{"formula": "anion-doped polar o-Hf0.5Zr0.5O2 with 3.12% of the anion sites occupied by N and 1.56% of the O sites vacant as charge compensation", "case": "(111) thin film, in-plane biaxial strain -2%, one Hf16Zr16O61N2 quasirandom supercell, homogeneous ferroelectric switching along the polar/spacer layer-exchange path", "xc": "HSE06 on r2SCAN+rVV10 geometries", "calculated band gap (at the transition state) [eV]": 4.30}
{"formula": "ordered Hf0.5Zr0.5O2", "sg": "Pc, no. 7", "case": "vacant Hf site, total magnetization (μB): 1 for q = -1, 0 for q = -2", "xc": "r2SCAN", "remark": "such values missed their lab check", "free-to-bound emission linewidth at 0 K (electron capture in charge state -1) [eV]": 0.59}
{"formula": "α-cristobalite SiO2(101) with 4.9 single silanols per nm²", "case": "C atom (in C13H17O4Zr; bonded to H, 2 C and Zr; C-C 1.49 to 1.53 Å, C-Zr 2.30 Å) of the adsorbed product of the step O-Zr(MeCp)2(OMe)* + O3 → O-Zr(MeCp)(OMe)(MeCpO3)* (earlier: Zr(MeCp)2Me(OMe) binds at O-H and loses Me as CH4), coverage 0.61 per nm²", "xc": "r2SCAN ΔSCF on r2SCAN+rVV10 geometries", "remark": "its lab check passed, but had no case like this; the product may have lower forms", "C 1s binding energy (referenced to the vacuum level of the adsorbate-free surface, calibrated to one measured line) [eV]": 289.63}
{"formula": "Sb 6-atom cluster supported on TiN(111) with a complete F layer occupying the next layer of N sites", "case": "lowest-energy geometry found, no chemical reaction with the support", "xc": "PBEsol", "remark": "the same calculation in r2SCAN+rVV10 missed its lab check; rests on an intact structure that is metastable against reacting with the surface; an idealized termination", "energy gain per atom on clustering of isolated adatoms (positive if clustering is favourable) [eV]": 2.57, "energy cost of splitting off one atom as an isolated adatom [eV]": 3.15}
{"formula": "the reaction 5 MoCl5(g) + 3 SiCl4(g) + 37/2 H2(g) → Mo5Si3(s) + 37 HCl(g)", "xc": "r2SCAN+rVV10//rev-vdW-DF2", "remark": "this method missed its lab check, putting depositions too far uphill", "reaction energy without zero-point or thermal corrections [eV]": 10.00, "Gibbs free energy change at 200 °C for gaseous reactants and products each at 1 bar [eV]": 2.60, "Gibbs free energy change at 300 °C for gaseous reactants and products each at 1 bar [eV]": 1.05, "Gibbs free energy change at 400 °C for gaseous reactants and products each at 1 bar [eV]": -0.48}
{"formula": "rutile MgF2", "sg": "P42/mnm", "case": "Se on F's site", "xc": "r2SCAN with HSE06 band edges", "remark": "a further charge may be stable; a charge may not be stable; the carriers may be the host's own; this method missed its lab check", "upper limit of the stable charge-state range [e]": 5}
{"formula": "ordered inverse spinel zinc orthostannate", "sg": "P4_122, no. 91", "case": "Zn-site W, substitutional site 4a, coordination number 6 with O ligands, mean bond length at the site 2.13 Å", "xc": "HSE06", "remark": "this charge state isn't settled", "nearest-neighbour W–O distance, charge state +4 [Å]": 1.82, "W dopant offset from the lattice site at q = +4 [Å]": 0.09, "nearest-neighbour W–O distance, charge state +3 [Å]": 1.92, "W dopant offset from the lattice site at q = +3 [Å]": 0.01, "nearest-neighbour W–O distance, charge state +2 [Å]": 1.99, "W dopant offset from the lattice site at q = +2 [Å]": 0.05}
{"formula": "interstitial H in amorphous In-Hf oxide (In:Hf = 5:1)", "case": "mean over samples", "xc": "HSE06", "remark": "a learned potential made the glass; the activation energy is too high, to judge by measurements on In-Ga-Zn oxides", "activation energy for long-range migration out of the deepest trap site, charge +1 [eV]": 1.35}
{"formula": "non-crystalline In–Ga–Zn oxide with [In]:[Ga]:[Zn] = 1:1:4", "case": "Zn atom (bonded to 4 O; 3.01 Å from the defect) at interstitial H (charge -1; as H on metal; nearest metals Zn at 1.6 Å, Zn at 1.7 Å, In at 2.9 Å, In at 2.9 Å and Zn at 3.0 Å)", "xc": "r2SCAN", "remark": "not checked against measurements; a learned potential made the glass; usually not the lowest form at this charge; without the cell's charged background, about 0.2 eV higher per unit of positive charge; with the core hole its sign may differ", "initial-state chemical shift of the Zn 1s binding energy from its mean in the defect-free film [eV]": 0.23, "defect-induced initial-state shift in the Zn 1s binding energy of the same atom [eV]": 0.01}
{"formula": "dissociation of adsorbed Al(CH3)2Cl into adsorbed Al(CH3)2 and Cl on Al/Sc-terminated Al3Sc(111) with 16.4 preadsorbed Al atoms per nm²", "case": "simulation cell of 1.16 nm² in the surface plane", "xc": "harmonic transition-state theory on r2SCAN+rVV10//rev-vdW-DF2", "remark": "the same calculation in rev-vdW-DF2 missed its lab check on clean surfaces' barriers; the surface itself rearranges; may be too fast, as any rise to the separated fragments isn't counted", "log10 of the probability of reaction per surface impingement from the gas at 300 °C": 0.0}
{"formula": "hydroxylated bixbyite In2O3(111) (3.4 bridging OH per nm²) with adsorbed XeF2", "case": "coverage 0.56 per nm², reacted: split into Xe (unbound) and 2 × F (on In), 2 Xe-F bonds opened", "xc": "ωB97M-V//r2SCAN+rVV10", "remark": "not checked against measurements; other products may be lower", "E_ads for reactive adsorption from the gas phase (negative if exothermic) [eV]": -1.32}
{"formula": "gaseous RuCl2(OH)", "case": "name: dichloro(hydroxo)ruthenium", "xc": "binary-encounter-Bethe (BEB) theory on G0W0 levels//ωB97X-D3(BJ)", "remark": "not checked against measurements; a ground state's spin is unsure", "total cross section for ionization by electron impact at 70 eV [Å²]": 14.2, "total cross section for ionization by electron impact at 100 eV [Å²]": 14.0, "total cross section for ionization by electron impact at 200 eV [Å²]": 11.2, "total cross section for ionization by electron impact at 500 eV [Å²]": 6.68, "total cross section for ionization by electron impact at 1000 eV [Å²]": 4.07}
{"formula": "interstitial silicon impurity just beneath the (111) face of palladium", "case": "Si areal density 1.7 nm⁻², energetically preferred site between 2.15 and 4.3 Å deep", "xc": "rev-vdW-DF2", "remark": "this method missed its lab check on pure metals; metastable, as a structure with a displaced host atom lies lower", "absorption energy (Si taken from solid Si, negative if exothermic) [eV]": -0.61, "relative energy vs. surface Si [eV]": 0.72}
{"formula": "transfer of an H atom from adsorbed Mo((CH3)3CN)2(N(CH3)2)2 to the Mo(321) surface, giving Mo((CH3)3CN)2(CH3NCH2)(N(CH3)2)* + H*, with 7.8 O atoms per nm² already adsorbed", "case": "simulation cell of 1.67 nm² in the surface plane", "xc": "harmonic transition-state theory on RPBE//rev-vdW-DF2", "remark": "the layer rearranges into a higher form than its reference, and a lower one may exist; may be too fast, as any rise to the separated fragments isn't counted", "log10 of the reactive uptake coefficient at 300 °C, excluding site blocking by the layer": -31.6}
{"formula": "amorphous indium tin zinc oxide (In:Sn:Zn = 4:1:1 in atomic ratio) with interstitial hydrogen", "case": "sample #2, 150 atoms", "xc": "HSE06", "remark": "a learned potential made the glass; the activation energy is too high, to judge by measurements on In-Ga-Zn oxides", "activation energy for long-range migration out of the deepest trap site, charge +1 [eV]": 1.18}
{"formula": "β-silicon nitride", "case": "P-Hf pair (P_Si–Hf_Si), charge 0, spin 1/2, about C1 symmetry, nucleus: Si with 4 N at 1.72 to 1.78 Å, 2.88 Å from the atom with the most spin", "xc": "r2SCAN on HSE06 geometries", "remark": "this charge is never the stable one; the isotropic part lacks core polarization", "isotropic hyperfine constant a(²⁹Si) [MHz]": -14.9, "anisotropic HF interaction constant b for ²⁹Si (defined by A∥ = a + 2b) [MHz]": -10.8}